Calculated properties

Stillinger-Weber (force field) gives Zn2SeTe (P3m1) (shear strain of +4.5% between the [1-100] and [0001] directions) a ΔE vs. the undeformed cell of 4.583 meV per atom and a shearing stress (τ) of 1.269 GPa.
r2SCAN+D3(BJ) predicts that ZrBr3 (P63/mcm) (+2.4% biaxial strain in the (11-20) plane, other dimensions held) has a ΔE vs. the undeformed cell of 5.524 meV per atom and an average in-plane stress (σxx + σyy)/2 (tensile > 0) of 1.228 GPa.